Calculated properties

CdAgY (space group No. 12) was studied in DFT-PBEsol, where its average of the 10 shortest interatomic distances from the Cd site equals 3.097 Å.